- GB diffusion of Mo in the Σ5 (310)[001] symmetric tilt GB of fcc Rh: r2SCAN (remark: this method missed its lab check) E_m of the Mo interstitial/interstitialcy along [001] 0.42 eV, E_m of the Mo interstitial/interstitialcy along [1-30] 0.64 eV
- Hf0.5Zr0.5O2/SiO2/Si(001), interstitial H (charge +1; 2.8 Å into the amorphous SiO2 from the SiO2/Hf0.5Zr0.5O2 interface nearest the channel's lower face; nearest its centre are H at 0.0 Å, O at 1.0 Å and O at 1.8 Å) in a stack: PBEsol on HSE06 geometries (remark: atoms' shifts narrowly missed their lab check; one small model of the interface) defect-induced initial-state O 1s CLS of a single atom at 1.0 Å from the centre of the defect 2.02 eV, defect-induced initial-state O 1s CLS of a single atom at 1.8 Å from the centre of the defect 0.77 eV, defect-induced initial-state Si 2p CLS of a single atom at 2.3 Å from the centre of the defect 0.81 eV, defect-induced initial-state O 1s CLS of a single atom at 2.5 Å from the centre of the defect 0.52 eV, defect-induced initial-state Si 2p CLS of a single atom at 2.7 Å from the centre of the defect 0.32 eV, defect-induced initial-state O 1s CLS of a single atom at 2.7 Å from the centre of the defect 0.36 eV
- amorphous indium gallium zinc oxide with an atomic ratio of In:Ga:Zn = 2:3:1, O atom (bonded to 3 Ga; 3.74 Å from the defect) at an O vacancy with one H 2.0 Å away (charge -1; as H on metal; the missing O was bonded to 1 In and 2 Ga; the metals nearest to the vacant site are In at 1.5 Å, Ga at 2.0 Å, Ga at 2.6 Å, Zn at 3.3 Å and Ga at 3.4 Å): r2SCAN (remark: not checked against measurements; a learned potential made the glass; it may ionize in a larger cell; metals trap two of the electrons, and in HSE06 such forms are almost never as stable as charge +1; without the cell's charged background, about 0.2 eV higher per unit of positive charge; with the core hole its sign may differ) initial-state chemical shift of the O 1s binding energy from its mean in the defect-free film -0.88 eV, initial-state O 1s core-level shift (CLS) from the same atom's binding energy in the pristine structure -0.05 eV
- cation–anion codoped Pca2₁ Hf0.5Zr0.5O2 (Al on 6.25% of cation sites, H on 3.12% of anion sites), σ = 0, Hf15Zr15Al2O62H2 SQS (one configuration), monodomain, direction 1 = longest axis, direction 3 = +P defined from the fluorite structure: LDA (remark: not checked against measurements) piezoelectric strain coefficient d33 -3.1 pm/V, piezoelectric strain coefficient d31 -1.1 pm/V, piezoelectric strain coefficient d32 -2.4 pm/V, piezoelectric strain coefficient d15 -2.3 pm/V, piezoelectric strain coefficient d24 9.5 pm/V, effective piezoelectric coefficient d33,f of a clamped film along c -4.32 pm/V
- the gas-phase protolysis SiCl(CH3)3 + PH3 → CH3Si(CH3)2PH2 + HCl: PBE0-D3(BJ)//ωB97X-D3(BJ) (remark: the same calculation in ωB97M-V missed its lab check on activation energies) H(TS) − ΣH(isolated starting reactants) at 298 K for step 1 of 2 on the singlet path 121.6 kJ mol⁻¹
- amorphous indium gallium zinc oxide with an atomic ratio of In:Ga:Zn = 1:4:1, In atom (with a share of the trapped electrons; neighbours O at 2.12, 2.14 and 2.15 Å; nearest metal Ga at 2.72 Å; 3.57 Å from the defect) at interstitial H (charge -1; as a hydroxyl; nearest metals Ga at 2.5 Å, Ga at 2.5 Å, Ga at 2.7 Å, Ga at 2.9 Å and Zn at 2.9 Å): r2SCAN (remark: such values missed their lab check, which had only other elements; a learned potential made the glass; metals trap two of the electrons, and in HSE06 such forms are almost never as stable as charge +1; includes a lasting rearrangement of the glass) ¹¹⁵In quadrupole coupling C_Q (eQV_zz/h) -322 MHz, EFG tensor asymmetry 0.35
- hydroxylated ZnO(10-10) surface of wurtzite with 3.0 terminal OH, 3.0 bridging OH and 3.0 H2O molecules per nm², C atom (in CHO2; bonded to H and 2 O) of reacted HCOOH (split into CHO2 (on Zn) and H (on O)), adsorbate coverage of 0.75 per nm²: r2SCAN ΔSCF on r2SCAN+rVV10 geometries (remark: other products may be lower; less sure, as electrons probably drifted into a level that the hole pulls down) C 1s binding energy (referenced to the vacuum level of the adsorbate-free surface, calibrated to one measured line) 293.14 eV
- Ta2AlC [P63/mmc], Ca migration by the vacancy mechanism, starting from Ca on Al's site and a vacancy of Al, whose lowest pair has Ca moved to Ta's site: optB86b-vdW on r2SCAN geometries (remark: the same calculation in r2SCAN missed its lab check; an upper bound) Q at fixed vacancy concentration 0.81 eV
- reaction SiH3Cl* → SiH2Cl* + H* on Ni-terminated δ-Ni2Si(100) (axes b < a < c) precovered with 2.9 PF3 per nm², cell cross-section 1.05 nm^2: RPBE//rev-vdW-DF2 apparent activation barrier, referenced to the gas-phase reactant -0.84 eV, transition-state energy relative to that on the clean surface, both referenced to the gas phase 0.18 eV
- α-quartz SiO2 [P3221], Al on Si's site next to interstitial F, net spin 1 μB at charge +1 and 0 μB at charge 0: DD-r2SCAN (remark: the same atoms are lower as another defect; such values missed their lab check) E_em for electron capture at q = +1 (vertical, if radiative) 7.06 eV, vertical photoionization energy for electron emission from charge state 0 10.31 eV, vertical transition energy for radiative hole capture, initial charge state 0 0.27 eV, vertical photoionization energy for hole emission from charge state +1 3.52 eV
- bare Cu(111) slab, surface Cu atom (bonded to 9 Cu, and to N and Co of the adsorbate; 0.1 Å below the adsorbate-free surface's top heavy atom) beside intact adsorbed Co(CO)3(NO), adsorbate coverage of 1.14 per nm²: r2SCAN ΔSCF on r2SCAN+rVV10 geometries (remark: its lab check passed, but had no case like this) E_B(Cu 2p3/2) (E_F = 0, calibrated to one experimental line) 932.97 eV, XPS chemical shift of Cu 2p3/2 from the substrate component 0.17 eV, Cu 2p3/2 core-level shift excluding final-state screening, relative to the same line of the substrate 0.34 eV, Cu 2p3/2 XPS shift due to final-state effects, measured from the substrate's own peak -0.17 eV
- Co on W sites at the (211) twin boundary in C11b WSi2, one impurity atom per 0.85 nm²: PBEsol (remark: not checked against measurements) ΔW_sep per solute atom (Rice-Wang), solute at the most stable site of either fracture surface, negative for embrittlement -1.53 eV
- amorphous indium gallium zinc oxide with an atomic ratio of In:Ga:Zn = 5:1:3, O atom (bonded to 3 In and 1 Ga; 3.96 Å from the defect) at interstitial H (charge -1; as H on metal; nearest metals In at 1.8 Å, In at 1.9 Å, Zn at 2.7 Å, Zn at 3.4 Å and In at 3.4 Å): LAK on r2SCAN geometries (remark: such values missed their lab check; a learned potential made the glass; usually not the lowest form at this charge; includes a lasting rearrangement of the glass) ¹⁷O C_Q -3.04 MHz
- gaseous ZnEt2(OMe2), name: (dimethyl ether)diethylzinc: G0W0@ωB97X-D3(BJ)//ωB97X-D3(BJ) (remark: not checked against measurements) binding energy of occupied level 20 counted down from the HOMO, degenerate levels counted once 21.8 eV, binding energy of occupied level 21 counted down from the HOMO, degenerate levels counted once 23.2 eV, binding energy of occupied level 22 counted down from the HOMO, degenerate levels counted once 24.1 eV, binding energy of occupied level 23 counted down from the HOMO, degenerate levels counted once 32.6 eV
- F on N's site with added H near the interface of Al2O3 on GaN(0001), 6.2 Å inside GaN from interface 1, Al2O3/GaN on the (0001) Ga face: r2SCAN (remark: one site in one model; a metastable level in HSE06; its depth differs with its charge; the same calculation in HSE06 missed its lab check) (+3/+2) charge transition level above the VBM of GaN 1.92 eV
- otherwise clean silicon(001)-2×1 with one carbon atom in the nearest like top site not bonded to the site, reaction SiH3* → SiH2* + H* (decomposition of an adsorbed fragment; the group's H moves to a surface Si atom that is three or more bonds from its site) at the two atoms of one dimer (Si-SiH3 and Si-H), periodic surface cell, 2.36 nm²: transition-state theory on HSE06-D3(BJ)//r2SCAN+rVV10 (remark: r2SCAN+rVV10 missed its lab check on barriers; a bare dimer is flat rather than buckled in some state; a lower path may exist; a spin crossing wasn't calculated; a structure isn't fully relaxed; its electronic state is in doubt) log k (base 10, s⁻¹), 400 °C 5.6, log k (base 10, s⁻¹), 600 °C 7.3, log k (base 10, s⁻¹), 800 °C 8.3, log k (base 10, s⁻¹), 1000 °C 9.0
- aqueous oxidation of the Si-Si bond of SiF3-SiH2BH3⁻ (a cluster model of boron-doped silicon) by HO2⁻, 1 M etchant, +3 explicit H2O, multi-step oxidation: ωB97M-V/SMD//B3LYP-D4 (remark: this method missed its lab check; continuum solvation is poor at so high a charge) free energy of the pre-reaction complex with respect to the isolated reactants at 25 °C 23.1 kJ mol⁻¹, ΔG of the adduct intermediate with respect to the separate reactants at 25 °C -16.0 kJ mol⁻¹, free energy of the second transition state (Si–O bond forming, Si–Si and O–O bonds breaking, hydrogen transfer) with respect to the isolated reactants at 25 °C 24.7 kJ mol⁻¹, relative Gibbs energy of the post-reaction complex (25 °C, separated reactants as zero) -574.9 kJ mol⁻¹
- LaF3(0001), ligand transfer F* + SiBr(CH3)3 → Br* + SiF(CH3)3, which hands Br to a top La atom (originally bonded to 9 F), 1.33 nm^2 surface supercell: RPBE//r2SCAN+rVV10 (remark: r2SCAN+rVV10 missed its lab check on barriers; a more strongly bound state lies off this path; includes a rearrangement after desorption) overall activation barrier including product desorption (maximum energy increase from any state to a subsequent one) 1.52 eV
- amorphous In-Ga oxide (In:Ga = 2:1), O atom (of a hydroxyl; neighbours Ga at 2.18 Å (which has 6 O), In at 2.22 Å (5 O), In at 2.45 Å (6 O); H at 0.967 Å; 0.97 Å from the defect) at an O vacancy holding two H (charge +2; as one H on metal and a hydroxyl; the missing O was bonded to 2 In and 1 Ga; nearest metals Ga at 1.9 Å, In at 2.2 Å, In at 2.2 Å, In at 3.4 Å and In at 3.7 Å): r2SCAN (remark: not checked against measurements; a learned potential made the glass; without the cell's charged background, about 0.2 eV higher per unit of positive charge; with the core hole its sign may differ) initial-state chemical shift of the O 1s binding energy from its mean in the defect-free film 1.06 eV, initial-state O 1s core-level shift (CLS) from the same atom's binding energy in the pristine structure 1.51 eV
- otherwise clean GaSb(110), reaction CH3* + H* → CH4(g) (recombinative desorption) at two bonded surface atoms (Ga-CH3 and Sb-H), 1.58 nm² cell: HSE06-D3(BJ)//r2SCAN+rVV10 (remark: r2SCAN+rVV10 missed its lab check on barriers) activation energy 1.43 eV, energy barrier of the reverse surface reaction, from adsorbed products 1.94 eV
- HCOOH(ads) → HCOO(ads) + H(ads) on acetylacetonate-covered Mo(110) (2.3 ligands/nm²), 1.75 nm² cell, acac: acetylacetonate: optB88-vdW//rev-vdW-DF2 (remark: the same calculation in rev-vdW-DF2 missed its lab check on clean surfaces' barriers; the layer has a lower arrangement that the search missed; any barrier to entering the layer is left out) apparent activation barrier, referenced to the gas-phase reactant -0.62 eV
- bare tantalum (110) substrate, band of the bend of CH bonded to two C and Ta (mixed with the C-C stretch of CH bonded to two C and Ta; bend of CH bonded to two C and two Ta; the higher in wavenumber of 2 such; one mode per cell) at the reacting site after the step RuCp2 → Ru(C5H5)* + C5H5*, supercell cross-section 1.2 nm²: PBEsol (remark: such values missed their lab check in r2SCAN+rVV10; the product may have lower forms) ω_harm 1269 1/cm
- non-polar orthorhombic (Pbcn) HfO2 with N on 3.12% of the anion sites and F on 3.12% of the anion sites, fully relaxed Hf32O60N2F2 supercell: r2SCAN+rVV10 ECN(Hf) 5.8, average bond length of Hf 2.082 angstrom, ECN(O) 2.9, average bond length of O 2.081 angstrom, ECN(N) 3.0, average bond length of N 2.038 angstrom
- Mo5Si3 [I4/mcm], W5Si3-type structure, in shear on (010) along [001], other stresses relaxed: PBEsol (remark: not checked against measurements) engineering shear strain at peak shear stress 24.5 %
- La2O3(0001) (hexagonal, hydroxylated, 10.0 OH/nm²), C atom (in C2H5Al; bonded to 2 H, C and Al) of the adsorbed product of the step O-H* + O-AlEt2* → (O)2AlEt* + C2H6 (earlier: AlEt3 monomer binds at O-H and loses Et as C2H6), adsorbate coverage of 0.83 per nm²: r2SCAN ΔSCF on r2SCAN+rVV10 geometries (remark: its lab check passed, but had no case like this; one of several forms of this termination; the surface is metastable, as it has a lower form; the product may have lower forms; a little less sure, as it converged slowly) C 1s binding energy (referenced to the vacuum level of the adsorbate-free surface, calibrated to one measured line) 287.27 eV
- 2×2 adatom structure of clean Ge(111), reaction BCl3(g) → BCl2* + Cl* (dissociative adsorption; BCl2 goes to the Ge rest atom and Cl to the Ge adatom) at an adatom and the nearest rest atom (bare Ge and bare Ge), periodic surface cell, 1.66 nm²: rev-vdW-DF2//r2SCAN+rVV10 (remark: r2SCAN+rVV10 missed its lab check on barriers) E_a (relative to the adsorbed state) 0.44 eV, transition-state energy relative to the separated reactants -0.40 eV, reverse activation energy 0.28 eV
- amorphous Ga-Zn oxide (Ga:Zn = 2:1), O atom (bonded to 2 Ga and 1 Zn; 2.82 Å from the defect) at an O vacancy holding one H (charge +1; as H on metal; the missing O was bonded to 2 Ga and 2 Zn; nearest metals Zn at 1.9 Å, Ga at 1.9 Å, Zn at 2.4 Å, Ga at 2.4 Å and Zn at 3.4 Å): r2SCAN (remark: not checked against measurements; a learned potential made the glass; without the cell's charged background, about 0.2 eV higher per unit of positive charge; with the core hole its sign may differ) initial-state chemical shift of the O 1s binding energy from its mean in the defect-free film 0.00 eV, initial-state O 1s core-level shift (CLS) from the same atom's binding energy in the pristine structure 0.01 eV
- gaseous CF3Br, name: bromotrifluoromethane: binary-encounter-Bethe (BEB) theory on G0W0 levels//ωB97X-D3(BJ) (remark: not checked against measurements) position of the maximum in the electron ionisation cross-section 94 eV
- theta-Al2O3, oxygen divacancy (V_O–V_O), charge +1, spin 1/2, on the O site with 3 Al at a mean 1.83 Å and the O site with 3 Al at a mean 1.79 Å, about C1 symmetry, nucleus: Al with 3 O at 1.77 to 1.82 Å, 2.62 Å from the atom with the most spin: r2SCAN on HSE06 geometries (remark: this charge is never the stable one) ²⁷Al C_Q 9.54 MHz, Voronoi spin population of the atom 0.081 electrons
- AlH(CH3)2* → Al(CH3)2* + H* step on RuAl(100) with Al termination and 3.1 Cp per nm² preadsorbed, cell cross-section 1.61 nm^2: RPBE//rev-vdW-DF2 (remark: an adsorbed state may be short-lived) activation energy from the adsorbed reactant 1.12 eV, reverse reaction barrier with respect to separately adsorbed products 1.20 eV
- SiO2 on (110)-oriented Si, Si dangling bond (backed by three Si, a centre of the Pb family) with P in place of the Si near the interface, 0.8 angstroms inside the silicon from interface 2: HISS (remark: one site in one model; shallow levels aren't counted) defect charge stable across the Si bandgap 0.00 e
- aqueous reaction H15FSi10 (SMILES F[SiH]1[SiH]2[SiH2][SiH]3[SiH2][SiH]([SiH2]2)[SiH2][SiH]1[SiH2]3) + HOCl → HCl + H15FOSi10 (SMILES F[SiH]1O[SiH]2[SiH2][SiH]3[SiH2][SiH]([SiH2]2)[SiH2][SiH]1[SiH2]3), pure water as a continuum only, non-dissociated solutes at 1 mol/L: ωB97M-V/SMD//B3LYP-D4 (remark: checked against only a few measurements) free energy of reaction ΔG_r (T = 25 °C) -415.4 kJ mol⁻¹, reaction electronic energy -420.1 kJ mol⁻¹